DFT results

| compound | symmetry | theory | refractive index at long wavelengths | electronic permittivity | refractive index at 589 nm | birefringence at long wavelengths | birefringence at 589 nm | Abbe number |
|---|---|---|---|---|---|---|---|---|
| tetragonal Na3CuBr4 | I-42m | r2SCAN+rVV10 shifted to the HSE06 gap | 1.63 | 2.67 | 1.66 | 0.004 | 0.004 | 29 |